DFT results

[r2SCAN+U] tripotassium hexafluorocobaltate (K3CoF6) (space group C2/c) (remark: the magnetic order is undecided): magnetic moment = 0.00 μB per atom
[r2SCAN] BaP2N4 (space group P-62m): magnetic moment = 0.00 μB per atom